First-principles data

DFT-PBEsol run on KPH in P1, triclinic, +1.5% [100] uniaxial strain finished: electron band mass = 0.49 m0
r²SCAN+D4 run on C₁₀H₁₀Br₆IN₂P in C2/m, monoclinic finished: theoretical band gap = 0.82 eV
DFT-PBEsol run on Al₂SSe₂ in Cc, monoclinic, cell parameters taken from Ga₂SSe₂ finished: bulk modulus B_0 = 33 GPa
DFT-PBEsol run on AuMgBa₆ in I4/mmm, tetragonal finished: bulk modulus B_0 = 14 GPa